DFT results

According to PBEsol, InGaAlP3 (space group #156) has a hole mass (harmonic mean over directions) of 0.220 m_e.

According to PBEsol+D3(BJ), Al2Ga4Se3S3 (space group #8) has a hole mass (harmonic mean over directions) of 0.427 m_e.

At the rev-vdW-DF2 level, As2SeS2 (space group Cm) shows a hole mass (harmonic mean over directions) of 0.304 m_e, a shear modulus (Hill average) of 21.90 GPa, a Young's modulus (Hill average) of 53.60 GPa, a highest zone-centre vibration of the computed cell of 318.0 cm⁻¹, an energy of mixing from As2Se3 and As2S3 in the C2/m structure of 9.385 meV/atom and a Poisson's ratio (Hill average) of 0.224.

According to PBEsol, PbZr3O8 (space group #65) has a hole mass (harmonic mean over directions) of 1.844 m_e.

According to PBE+D3, Be6ZnCdO8 (space group #44) has a hole mass (harmonic mean over directions) of 1.354 m_e.

According to LDA, Ag2AlGaTe4 (space group #82) has a hole mass (harmonic mean over directions) of 0.144 m_e.

According to r2SCAN+D3(BJ), a nanosheet of monoclinic GaTe (space group #12) (1-layer) has a hole mass (harmonic mean over directions) of 0.345 m_e.

At the r²SCAN level, Ba2SrCaTi4O12 (space group #139) (remark: doubtful) shows a hole mass (harmonic mean over directions) of 1.205 m_e.

At the PBE+D3(BJ) level, Zn4SiGe3N8 (space group P1) shows a hole mass (harmonic mean over directions) of 1.181 m_e.

At the r²SCAN level, a sheet of Pt2Pd2Se4TeS3 shows a hole mass (harmonic mean over directions) of 1.052 m_e and an energy of mixing from PtPdSe2S2 and PtPdSe2Te2 as such sheets of 4.456 meV/atom.

At the LDA level, Ca2AsBr (space group P3m1) (remark: doubtful) shows a hole mass (harmonic mean over directions) of 1.005 m_e.

According to PBEsol, K5Ca2P3 (space group #139) has a hole mass (harmonic mean over directions) of 0.661 m_e.